Simulation summary

At the HSE level, a Si atom (bonded to 1 H at 1.59 Å, 2 Si at 2.33 to 2.34 Å and 1 Ge at 2.37 Å; bonded to the added H; 8.8 Å into the Si0.75Ge0.25 from the interface) at interstitial H (charge +1; 7.8 Å into the Si0.75Ge0.25 from the interface) in a stack of SiO2 on Si0.75Ge0.25(110) strained to Si (remark: one small model of the interface) shows an intrinsic-atomic-orbital (IAO) charge of Si (ground state) of 0.23 e. According to HSE, a Si atom (bonded to 3 O at 1.63 to 1.65 Å and 1 Si at 2.40 Å; 1.5 Å from the defect's centre; 1.3 Å into the amorphous SiO2 from the interface) at an O vacancy (charge 0; 2.7 Å into the amorphous SiO2 from the interface) in a stack of SiO2 film on the Si(001) substrate in model 3 (remark: one small model of the interface) has an intrinsic-atomic-orbital (IAO) charge of Si (ground state) of 1.37 e. At the HSE level, a Si atom (bonded to 3 O at 1.60 to 1.63 Å and 1 C at 1.86 Å; 1.2 Å into the amorphous SiO2 from the interface at the C face (000-1) of 4H-SiC) in a stack of polar-face SiO2/4H-SiC interface model 2 (remark: one small model of the interface) shows an intrinsic-atomic-orbital (IAO) charge of Si (ground state) of 1.66 e. According to HSE, a Si atom (bonded to 1 O at 1.70 Å and 1 N at 1.71 Å with an angle of 104°; 0.0 Å from the defect's centre; 0.2 Å into the amorphous Si3N4 from the interface) at a Si dangling bond (backed by two N and one O) (charge -1; 0.2 Å into the amorphous Si3N4 from the interface) in a stack of SiO2/Si3N4 stack (remark: one small model of the interface) has an intrinsic-atomic-orbital (IAO) charge of Si (ground state) of 0.80 e.